Simulation summary

Q: What does PET-MAD-S 1.6 (machine-learned potential) give for Ta5Re6Si [Cmmm]?
A: The volume is 16 Å³/atom.

Q: What does PET-MAD-S 1.6 (machine-learned potential) give for CdHgZn2Te4 [Pm]?
A: The volume is 32 Å³/atom.

Q: What does MACE-MPA-0 (machine-learned potential) give for Sr2Ni2SbAsN [P1]?
A: The volume is 21 Å³/atom.

Task: estimate the PBEsol result for Mg2SnGe2O8 [C2/m].
Answer: volume 11 Å³/atom

Task: estimate the MACE-MPA-0 (machine-learned potential) result for Zr3Pt2Ni [P21/m].
Answer: volume 19 Å³/atom

Task: estimate the PBEsol result for ZnAl [P4/mmm].
Answer: volume 15 Å³/atom

Q: What does PET-MAD-S 1.6 (machine-learned potential) give for NbV3B4 [Cm]?
A: The volume is 10 Å³/atom.

Q: What does PET-MAD-S 1.6 (machine-learned potential) give for Cd3ZnS3Te [Cm]?
A: The volume is 26 Å³/atom.